crystal; space group; case; method; remark; result
TiO2; P42/mnm; S migration by the vacancy mechanism, rutile, on O's site, paired with a vacancy of O, charge +2; r2SCAN; -; "migration barrier in the (0 0 1) plane 1.60 eV; highest saddle-point energy for solute jumps 0.26 eV; upper limit on E_mig for 3D diffusion 1.71 eV"
β-Ga₂O₃; -; sodium diffusing interstitially, charge state +1; r2SCAN; -; "migration barrier along [0 1 0] 0.38 eV; upper limit of the migration energy within the (2 0 1̄) plane 1.51 eV; upper limit on E_mig for 3D diffusion 1.67 eV"
Al2O3; -; O migration by the vacancy mechanism, corundum, charge +2; CCSD(T) embedded in RPA+; not checked against measurements; migration energy for a single jump over the third-shortest distance (2.73 Å) 1.93 eV
α-quartz GeO₂; -; argon diffusing interstitially, charge state 0; CCSD(T) embedded in RPA+; this method missed its lab check; migration barrier along [0 0 1] 0.24 eV